Compound  Symmetry  Theory  Result  experimental value
Heusler Rh2MnGe  Fm-3m  r2SCAN+rVV10  largest atomic moment 3.85 μB; magnetisation 1.07 T; size of the spin polarisation at Fermi level 83 %; lead of parallel spins over the best other order 49 meV per magnetic atom  saturation moment per atom = 1.16 μB (L2_1 Heusler)
TaWB2  Amm2  r²SCAN  shear modulus 216.1 GPa; Young's modulus 532 GPa  -